| Compound | Space group | System | Theory | Work function [eV] |
|---|---|---|---|---|
| Ir3Ge4 | Pnma | (211) surface | r²SCAN | 4.75 |